First-principles data

At the WC level, tetragonal HfMgSc (P4/nmm) (remark: doubtful: it includes the strain energy of another functional's geometry) shows a formation energy of 0.0 eV atom⁻¹. According to PBEsol, a (110) slab of Cu4NiPd (≈9-Å-thick layer) has a work function φ of 4.9 eV. According to HSE06, the (100) surface plane of tetragonal GaMnPd2 (I4/mmm) (4.0 Å thick film) has a total magnetic moment per atom of 1.2 Bohr magnetons per atom. According to r2SCAN, a (110) slab of Fe4NiPt (film thickness ~8 Å, plane indexed on the ordered lattice, Cu replacing the outermost Fe atoms) has a DOS within ~0.2 eV of E_F of 0.678 states/eV per atom, a spin polarization ratio near the Fermi energy of -50.89 % and a highest spin magnetic moment among all atomic sites of 3.105 Bohr magnetons. According to r2SCAN, rhombohedral CdS5SeZn5 (R3) has a lattice constant a of 6.745 angstrom and a lattice constant c of 19.17 angstrom. At the HSEsol level, orthorhombic Cd3Mg2Se2Te3 (Imm2) shows a computed largest E_g near the Fermi energy of 1.800 eV and a computed highest occupied to lowest unoccupied eigenvalue gap of 1.800 eV. At the optB88-vdW level, Zn substituting for Si (site 1 of 2) in FeSi2 (Cmce) (1 in 16) (remark: doubtful: the moment doesn't fit the electron count, so bands are partly filled on this k-mesh) shows a computed largest E_g near the Fermi energy of 0.352 eV and a computed highest occupied to lowest unoccupied eigenvalue gap of 0.000 eV. Experimentally, undoped FeSi2 (β, Cmce) has a band gap of 0.86 eV (77 K, indirect, optical measurements). At the HSE06 level, the (010) surface plane of orthorhombic Ge3O4 (Pbam) (8.4 Å thick film) shows a specific surface energy of 0.3 J/m². At the r²SCAN+SOC level, substitutional As on the P site (next to 3 Hf, 1 Sc and 2 Y) in monoclinic Hf2P4ScY (P2/m) (site fraction 1/16) shows a DOS within ~0.4 eV of E_F of 0.325 states/eV per atom. At the PET-MAD-S 1.6 (machine-learned potential) level, tetragonal Ag12AlGaIn2 (I4/mmm) shows an incompressibility of 78 GPa. According to PBEsol, monoclinic AgAuCuZn4 (P2/m) has a cell volume per atom of 15 A^3/atom. According to HISS+SOC, a two-dimensional crystal of monoclinic PtS3SeSn (Cm) (1-layer slab) (remark: doubtful) has an E_vac − E_VBM of 7.1 eV. According to rMS-RPBEl, substitutional Ti on the Hf site in cubic HfPd3 (Pm-3m) (site fraction 1/8) (remark: doubtful) has a spin polarization ratio near the Fermi energy of 35.19 %, a M_tot per cell of 0.713 Bohr magnetons and a highest spin magnetic moment among all atomic sites of 0.530 Bohr magnetons. According to r2SCAN, monoclinic Co3Ir6Sc2Zr (C2/m) has a formation energy of -0.5 eV atom⁻¹. At the PBEsol level, substitutional Si on the As site in B2 AsU (site fraction 1/16) shows a ΔE_sub of 1.2 eV. At the HSEsol level, the (110) surface of SrHN (Pnma) (10.4 Å film) shows a computed minimum direct energy gap of 2.335 eV.